Calculated properties

| Crystal | Case | Method | Remark | C_Q (e²qQ/h) of ²H [MHz] | Asymmetry parameter η of the electric field gradient tensor |
|---|---|---|---|---|---|
| low-density non-crystalline InGaZnO₄ (mass density 5.53 g/cm³) | H atom (neighbours In at 1.94 Å (which has 4 O), In at 1.97 Å (5 O), In at 2.18 Å (4 O); nearest O at 2.46 and 2.47 Å) at an O vacancy holding one H (charge -1; as H on metal; the missing O was bonded to 3 In and 1 Zn; nearest metals In at 1.7 Å, Zn at 2.0 Å, In at 2.5 Å, In at 2.7 Å and In at 2.8 Å) | r2SCAN | such values missed their lab check, which had only other elements; a learned potential made the glass; it may ionize in a larger cell; metals trap two of the electrons, and in HSE06 such forms are almost never as stable as charge +1; the sign means little, as η is near 1 | 0.023 | 0.92 |